| Crystal | Case | Method | Remark | Mean bond length of O bound to 2 cations (at the polarization's positive face) [Å] | Mean Bader charge of O bound to 2 cations (at the polarization's positive face) [e] | Mean bond length of O bound to 4 cations (at the polarization's positive face) [Å] | Mean Bader charge of O bound to 4 cations (at the polarization's positive face) [e] |
|---|---|---|---|---|---|---|---|
| substrate-free Hf$_{0.5}$Zr$_{0.5}$O$_{2}$ film with a thickness of 3 cation layers, cut parallel to the (001) plane of the polar Pca21 crystal | polar c axis, alternating Hf/Zr planes, (1×2) surface cell, 1 O²⁻ added to the positive face and as many removed from the negative face per 53 Å² | r2SCAN+rVV10 | not checked against measurements; it may have no barrier to the lower form; only metastable | 1.97 | -1.23 | 2.25 | -1.35 |